| crystal | space group | system | theory | remark | result |
|---|---|---|---|---|---|
| GeSi2 | P3m1 | As substituting for Si (next to 4 Si), 1 in 16 | MS2 | doubtful: the moment doesn't fit the electron count, so bands are partly filled on this k-mesh | net spin magnetic moment per cell 0.721 μB; max. atomic spin moment ms 0.032 μB |
| Na2TaNbO6 | R3, #146 | N-for-O substitution (site 1 of 2), substituted fraction x = 1/18 | WC | - | net spin magnetic moment per cell 1 μB; max. atomic spin moment ms 0.603 μB |
| zircon-type BTaO4 | - | W-for-Ta substitution, substituted fraction x = 1/6 | WC | - | net spin magnetic moment per cell 1 μB; max. atomic spin moment ms 0.667 μB |
| InGa5N6 | P1 | neutral Ga vacancy (site 4 of 5), 24-atom cell | DFT-r2SCAN | doubtful: two programs disagree under PBEsol | net spin magnetic moment per cell 3 μB |
| Ag2HfWS6 | R3, #146 | neutral Li interstitial, 30-atom host supercell | DFT (LDA) | doubtful | net spin magnetic moment per cell 0.001 μB; max. atomic spin moment ms 0.000 μB |
| SnGe7 | P3m1, #156 | neutral Ge monovacancy (site 3 of 7), 32-atom host supercell | DFT-PBE | - | net spin magnetic moment per cell 0.001 μB; max. atomic spin moment ms 0.000 μB |
| Ga6Se5S | - | As-for-Se substitution (site 5 of 5) in a sheet, substituted fraction x = 1/15 | DFT-PBEsol | doubtful: the moment doesn't fit the electron count, so bands are partly filled on this k-mesh | net spin magnetic moment per cell 0.500 μB; max. atomic spin moment ms 0.081 μB |
| O3-type NaCrS2 | R-3m, #166 | Co-for-Cr substitution, substituted fraction x = 1/7 | DFT (LDA) | - | net spin magnetic moment per cell 18 μB; max. atomic spin moment ms 3.186 μB |
| In3GaSe2S2 | Pm, #6 | Ge-for-Ga substitution, substituted fraction x = 1/4 | DFT-PBE | - | net spin magnetic moment per cell 1 μB; max. atomic spin moment ms 0.122 μB |
| YAlO3 | Imma | neutral Y vacancy, 40-atom cell | DFT-PBEsol | - | net spin magnetic moment per cell 2.998 μB; max. atomic spin moment ms 0.428 μB |
| CaFCl | P6_3/mmc, #194 | neutral H interstitial, 24-atom host supercell | DFT-PBE | - | net spin magnetic moment per cell 1 μB; max. atomic spin moment ms 0.621 μB |
| YScN2 | P4/mmm, #123 | neutral interstitial N, 32-atom host supercell | DFT-r2SCAN | - | net spin magnetic moment per cell 1 μB; max. atomic spin moment ms 0.178 μB |
| NaSnP | Cmc2_1, #36 | Ge-for-P substitution, (10-10) biaxial strain ε∥ = +1% (ordered-cell indexing), 1 of 8 sublattice sites | SCAN | doubtful: the moment doesn't fit the electron count, so bands are partly filled on this k-mesh | net spin magnetic moment per cell 0.694 μB; max. atomic spin moment ms 0.098 μB |
| Al8Se7S | Pm, #6 | I-for-Se substitution (site 5 of 7), substituted fraction x = 1/14 | rev-vdW-DF2 | doubtful: the moment doesn't fit the electron count, so bands are partly filled on this k-mesh | net spin magnetic moment per cell 0.778 μB; max. atomic spin moment ms 0.039 μB |
| GaAlP2 | P-4m2, #115 | neutral Ga monovacancy, 32-atom host supercell | AM05 | doubtful: the moment doesn't fit the electron count, so bands are partly filled on this k-mesh | net spin magnetic moment per cell 1.877 μB; max. atomic spin moment ms 0.323 μB |
| rocksalt PbSe | - | neutral Se monovacancy, 32-atom host supercell | DFT-HSE06 | doubtful | net spin magnetic moment per cell 0.000 μB |
| rocksalt ScN | Fm-3m, #225 | neutral Sc monovacancy, 54-atom host supercell | DFT-PBEsol | doubtful | net spin magnetic moment per cell 0.001 μB; max. atomic spin moment ms 0.000 μB |
| RbAgO | I4/mmm | Pb substituting for Ag, 1 in 12 | DFT-PBEsol | doubtful: the moment doesn't fit the electron count, so bands are partly filled on this k-mesh | net spin magnetic moment per cell 0.754 μB; max. atomic spin moment ms 0.144 μB |
| Al2B3N5 | R3m, #160 | Si-for-Al substitution (site 2 of 2), substituted fraction x = 1/8 | HSE06+D3(BJ) | doubtful | net spin magnetic moment per cell 0.500 μB; max. atomic spin moment ms 0.011 μB |
| alpha-Li3N | - | C-for-N substitution, +1% biaxial strain in the (0001) plane, 1/8 doping | DFT-PBE | - | net spin magnetic moment per cell 1 μB; max. atomic spin moment ms 0.390 μB |
| HfTiS4 | P-3m1, #164 | Nb-for-Ti substitution, substituted fraction x = 1/4 | rev-vdW-DF2 | doubtful | net spin magnetic moment per cell 0.109 μB; max. atomic spin moment ms 0.032 μB |
| Sc2Ge2Te5 | P-3m1, #164 | neutral H interstitial, 36-atom host supercell | vdW-DF-cx | - | net spin magnetic moment per cell 1 μB; max. atomic spin moment ms 0.538 μB |
| GeSi9 | R3m, #160 | Mg-for-Si substitution (site 4 of 9), substituted fraction x = 1/36 | DFT-r2SCAN | doubtful | net spin magnetic moment per cell 0.148 μB; max. atomic spin moment ms 0.020 μB |
| Ge3Si3N8 | R3, #146 | Al-for-Si substitution, substituted fraction x = 1/6 | DFT-PBE | - | net spin magnetic moment per cell 0.999 μB; max. atomic spin moment ms 0.084 μB |
| InGa3Al2P6 | P3m1, #156 | neutral P monovacancy (site 3 of 6), 36-atom host supercell | PBEsol+D3 | doubtful | net spin magnetic moment per cell 0.245 μB; max. atomic spin moment ms 0.047 μB |
| GeSiO4 | C2221 | P substituting for O (site 1 of 2), 1 in 16 | DFT-r2SCAN | - | net spin magnetic moment per cell 1 μB; max. atomic spin moment ms 0.365 μB |
| InAl3O6 | R3, #146 | Sn-for-In substitution, substituted fraction x = 1/4 | PBEsol+D3(BJ) | - | net spin magnetic moment per cell 0.926 μB; max. atomic spin moment ms 0.247 μB |
| SrWO4 | I4_1/amd, #141 | vanadium-for-W substitution, 12.5% V substitution | PBEsol+U | - | net spin magnetic moment per cell 1 μB; max. atomic spin moment ms 0.255 μB |
| rocksalt ZnO | Fm-3m, #225 | neutral Zn monovacancy, 32-atom host supercell | DFT-PBE | - | net spin magnetic moment per cell 1.974 μB; max. atomic spin moment ms 0.116 μB |
| Al2PSb | P-4m2, #115 | neutral Al antisite on the Sb site, 32-atom host supercell | DFT-PBEsol | doubtful: the moment doesn't fit the electron count, so bands are partly filled on this k-mesh | net spin magnetic moment per cell 1.556 μB; max. atomic spin moment ms 0.141 μB |
| ZrSiC2 | P63mc | Ta substituting for Zr, 1 in 8 | DFT-r2SCAN | doubtful | net spin magnetic moment per cell 0.149 μB; max. atomic spin moment ms 0.012 μB |
| Na2ZnHfO4 | C2/m, #12 | La-for-Hf substitution, 16.7% La substitution | B3LYP | doubtful | net spin magnetic moment per cell 0.500 μB; max. atomic spin moment ms 0.056 μB |